When the surface reaction CH$_{3}$OH_ads → CH$_{3}$_ads + OH_ads on Ru(10$\bar{1}$5) with an O precoverage of 8.9 × 10¹⁴ atoms/cm² (supercell area of 1.35 nm²) is calculated with RPBE//rev-vdW-DF2 (remark: the search may have missed a lower arrangement of the layer), the activation energy from the adsorbed reactant is 1.82 eV, the E$_{TS}$ − E(gas-phase reactant) is 1.45 eV and the change in apparent activation energy relative to the clean surface, both measured from the gas phase is 0.55 eV.
When the reaction CH3OH* → CH2OH* + H* on Al/Ru-terminated RuAl(110) is calculated with rev-vdW-DF2 (remark: this method missed its lab check), the activation energy from the adsorbed reactant is 0.65 eV and the E$_{TS}$ − E(gas-phase reactant) is -0.04 eV.
When the reaction SiH3Cl* → SiH2Cl* + H* on Si-terminated PtSi(011) (axes b < a < c) precovered with 3.8 CH3 per nm² (1.58 nm² cell) is calculated with RPBE//rev-vdW-DF2 (remark: the reactant is unbound in this method, so this means little), the activation energy from the adsorbed reactant is 0.17 eV.
We ran r2SCAN+rVV10//rev-vdW-DF2 on the reaction Rh(CH2CHCH2)(CO)2* → Rh(CH2CHCH)(CO)2* + H* on Rh(111) precovered with 6.0 NH per nm² (1.01 nm² cell) (remark: the same calculation in rev-vdW-DF2 missed its lab check on clean surfaces' barriers; the layer rearranges into a higher form than its reference, and a lower one may exist; the slab's lower magnetic state isn't used) and found that its activation energy from the adsorbed reactant is 0.92 eV, its E$_{TS}$ − E(gas-phase reactant) is -1.94 eV and its change in apparent activation energy relative to the clean surface, both measured from the gas phase is 1.27 eV.
When dissociation of adsorbed Al(CH$_{3}$)F$_{2}$ into Al(CH$_{3}$)F* and F* on Al-terminated Ni$_{2}$Al$_{3}$(10$\bar{1}$1) is calculated with r2SCAN+rVV10//rev-vdW-DF2 (remark: the same calculation in rev-vdW-DF2 missed its lab check), the activation energy from the adsorbed reactant is 0.61 eV and the E$_{TS}$ − E(gas-phase reactant) is -1.97 eV.
When the reaction Co(EtCp)2* → Co(cyclo[C(CHCH3)CHCHCHCH])(EtCp)* + H* on Si-terminated CoSi2(111) precovered with 2.0 (EtCp) per nm² (supercell area of 1.49 nm²) is calculated with RPBE//rev-vdW-DF2 (remark: the layer rearranges into a higher form than its reference, and a lower one may exist; the search may have missed a lower arrangement of the layer; the reactant is unbound in this method, so this means little), the activation energy from the adsorbed reactant is 2.52 eV.
When the surface reaction SiH$_{2}$I$_{2}$* → SiHI$_{2}$* + H* on silicon-terminated TaSi$_{2}$(10$\bar{1}$2) precovered with 7.9 CH$_{3}$/nm² (supercell area of 1.53 nm²) is calculated with rev-vdW-DF2 (remark: this method missed its lab check on clean surfaces' barriers; the surface itself rearranges; an adsorbed state may be short-lived; it may split as it lands; the layer has a lower arrangement that the search missed; the saddle is mainly another motion than the bond's breaking), the activation energy from the adsorbed reactant is 0.67 eV.
We ran optB88-vdW//rev-vdW-DF2 on the reaction MoCp(CO)(NO)* → Mo(CO)(NO)* + (Cp)* on Mo(111) (remark: the same calculation in rev-vdW-DF2 missed its lab check; DFT didn't follow the whole path) and found that its activation energy from the adsorbed reactant is 1.22 eV.
We ran optB88-vdW//rev-vdW-DF2 on the surface reaction CHCN* → CHC* + N* over θ-CuAl$_{2}$(101) (Al/Cu termination) (remark: the same calculation in rev-vdW-DF2 missed its lab check; the surface itself rearranges) and found that its activation energy from the adsorbed reactant is 1.09 eV.
We ran rev-vdW-DF2 on SiH$_{3}$Cl* → SiH$_{3}$* + Cl* on Co/Si-terminated CoSi(100) with 3.2 Me-amd per nm² (1.56 nm² cell, Me-amd: N,N'-dimethylacetamidinate) (remark: this method missed its lab check on clean surfaces' barriers; the surface itself rearranges; the layer rearranges into a higher form than its reference, and a lower one may exist; it may split as it lands; the layer has a lower arrangement that the search missed) and found that its activation energy from the adsorbed reactant is 0.60 eV.
When the reaction Mo(cyclo[CCHCHCHCHCH])* → Mo* + cyclo[CCHCHCHCHCH]* on Mo/Si-terminated tetragonal MoSi2(110) is calculated with optB88-vdW//rev-vdW-DF2 (remark: the same calculation in rev-vdW-DF2 missed its lab check; DFT didn't follow the whole path), the activation energy from the adsorbed reactant is 1.44 eV.
When the reaction AlH2(Cp)* → AlH2* + (Cp)* on Al-terminated D023-ZrAl3(110) is calculated with RPBE//rev-vdW-DF2, the activation energy from the adsorbed reactant is 0.59 eV and the E$_{TS}$ − E(gas-phase reactant) is -0.97 eV.